## HfTi2WO8 (Imm2)
LDA results
net magnetization: 0.10 Bohr magnetons per atom

## CrGa4 (C2/m)
LDA results
net magnetization: 0.00 Bohr magnetons per atom